DFT results

PBEsol ΔSCF on r²SCAN+rVV10 geometries gives a surface Zn atom (bonded to 4 O, and to F of the adsorbate; 1.0 Å below the adsorbate-free surface's top heavy atom) beside reacted NF3 (split into NO (with O from the slab, on O) and 3 × F (on Zn)) on (0001)-oriented wurtzite-phase ZnO, surface-hydroxylated to 5.6 bridging OH groups/nm² (at a coverage of 0.92/nm²) (remark: its lab check passed, but had no case like this; the slab has an unscreened polarization field; the slab's own field lowers the top's lines by roughly 0.2 eV against the substrate's; its calibration, in a metal, may not carry over; other products may be lower) a Zn 2p3/2 BE (vs. E_vac of the adsorbate-free surface, one-point calibration to experiment) of 1024.02 eV.